DFT results

MgNiCr₂O₈ in C2/m, No. 12 | MACE-MPA-0 (machine-learned potential) | transverse speed of sound in a polycrystal 3.347 km/s | elastic Debye temperature 475.9 K